Simulation summary

HSE06@PBE predicts that 4H-Si (space group P63/mmc) has a theoretical Eg (direct) of 1.936 eV. Experimentally, Si (Fd-3m) has a smallest direct gap of 3.5 eV (single crystal, approximate).

WC predicts that Al₂FeO₆Ru (space group R3) has a theoretical E_gap of 0.0 eV.